Calculated properties

Task: estimate the r²SCAN result for ZnSc2Se4 spinel.
Answer: energy separation ΔE to the next valence band 0.00 eV